Br substituting for one Mo atom at a depth of 4.4 Å in Mo(110) by r2SCAN+rVV10 on rescaled rev-vdW-DF2 geometries (remark: the same calculation in rev-vdW-DF2 missed its lab check on pure metals) → E_f(Br_Mo) vs. HBr(g) − 0.5 H2(g) and solid Mo 3.87 eV
InGaZnO4 (amorphous, low density, 5.53 g/cm³), O atom (bonded to 1 In, 1 Ga and 2 Zn; 2.59 Å from the defect) at an O vacancy holding two H (charge 0; as two H on metals; the missing O was bonded to 2 In and 1 Zn; nearest metals In at 2.0 Å, Zn at 2.1 Å, In at 2.1 Å, Zn at 3.6 Å and Zn at 3.6 Å) by HSE06 on r2SCAN geometries (remark: such values missed their lab check; a learned potential made the glass; the sign means little, as η is near 1) → NQCC C_Q for ¹⁷O -2.78 MHz
hafnon (HfSiO4), (V_O–V_O) defect complex, in its lowest form at each charge by HSE06 (remark: not checked against measurements) → ΔEf (q = +2, EF = E_VBM) at a hydrostatic volume change ΔV/V0 = -1.5% -2 meV, ΔEf (q = +2, EF = E_VBM) at a hydrostatic volume change ΔV/V0 = +1.5% -11 meV, change in defect formation energy at +2% biaxial strain in the (001) plane for charge state +2, with the Fermi level at the VBM -140 meV, formation energy at -1% strain under [100] uniaxial stress relative to the unstrained crystal, charge state +2, energetically most favourable orientation, Fermi level at the valence band maximum -39 meV, formation energy at +1% strain under [100] uniaxial stress relative to the unstrained crystal, charge state +2, energetically most favourable orientation, Fermi level at the valence band maximum -101 meV
amorphous SiO2 with 4.1 OH per nm², reaction C4H10O3P* + H2O → BuPO3H2 + OH* at a full inhibitor layer of butylphosphonic acid (bound by BuPO3H2 + OH* → PC4H10O3* + H2O; 3.4 per nm²), 1.45 nm² cell, gas at 10 Pa by transition-state theory on HSE06-D3(BJ)//r2SCAN+rVV10 (remark: r2SCAN+rVV10 missed its lab check on layers' densities and losses; one patch of a glass that a learned potential made; the loss may only thin the layer; the saddle covers only part of the step; the slab has a lower form; the top comes before the co-reactant splits) → log10(r_net / s⁻¹) per site at 150 °C, competing reactions neglected -7.4, log10(r_net / s⁻¹) per site at 250 °C, competing reactions neglected -5.8, log10(r_net / s⁻¹) per site at 350 °C, competing reactions neglected -4.7, log10(r_net / s⁻¹) per site at 450 °C, competing reactions neglected -3.9